{"formula": "trigonal NiAuBi2", "sg": "#164", "case": "in the NiAuSn2 lattice", "xc": "r²SCAN", "remark": "doubtful: differences from other cells or methods may come from unequal k-meshes, smearings or other settings; without LO-TO splitting", "top zone-centre optical mode [1/cm]": 220}
{"formula": "triclinic TiAgF6", "sg": "#2", "case": "under biaxial strain of +0.5% in the (001) plane", "xc": "HISS", "remark": "without LO-TO splitting", "top zone-centre optical mode [1/cm]": 684}
{"formula": "monoclinic C2H3AgClN", "sg": "#11", "xc": "PET-OMat-S+D3(BJ) (machine-learned potential)", "remark": "without LO-TO splitting", "top zone-centre optical mode [1/cm]": 3048}
{"formula": "tetragonal Ga3Al4P7", "sg": "#119", "xc": "GGA-PBEsol", "remark": "without LO-TO splitting", "top zone-centre optical mode [1/cm]": 479}
{"formula": "tetragonal Sc2HfPd", "sg": "#123", "xc": "PET-OMat-S (machine-learned potential)", "remark": "without LO-TO splitting", "top zone-centre optical mode [1/cm]": 223}
{"formula": "Sc4Sb2AsTe", "sg": "Cmmm", "case": "on the lattice of Sc4Bi2AsTe", "xc": "PET-OMat-S (machine-learned potential)", "remark": "without LO-TO splitting", "top zone-centre optical mode [1/cm]": 230}
{"formula": "tetragonal Hg4ZnS5", "sg": "#119", "case": "+0.5% [100] uniaxial strain", "xc": "GGA-PBEsol", "remark": "without LO-TO splitting", "top zone-centre optical mode [1/cm]": 280}
{"formula": "triclinic BaCu2GeS3Se", "sg": "#1", "case": "under biaxial strain of +1% in the (100) plane", "xc": "r²SCAN", "remark": "without LO-TO splitting", "top zone-centre optical mode [1/cm]": 381}